According to HISS, the (001) surface plane of Fe-Pt-Ga compound FePt₃Ga (space group C2/c) (8.7 Å film) (remark: doubtful: the cells may be in different spin or electronic states, so their differences needn't come from the stated change) has a net moment of 0.8 μB/atom.